DFT results

orthorhombic Al2Te2Se (space group Imm2), (1 1 0) surface
functional: the study of adsorption in HSE06 (starting from r2SCAN+rVV10's structures)
adsorption energy of CO by HSE06: -0.53 eV

monoclinic AlNa3Te3 (space group P21/c), start: r²SCAN
functional: GW (G0W0 from r2SCAN)
theoretical band gap: 3.74 eV